yuanjiangite (AuSn) | DFT (PBE) | a: 4.413 Å | c: 5.657 Å [expt.: a = 4.314, c = 5.512 Å (NiAs type)]
TaAs in I41md | DFT (PBEsol) | a: 3.432 Å | c: 11.60 Å | crystallographic density D$_x$: 12.44 g/cm³ | mean distance to the closest neighbouring atom: 2.596 Å | smallest interatomic separation: 2.596 Å [expt.: a = 3.437, c = 11.656 Å (NbAs type)]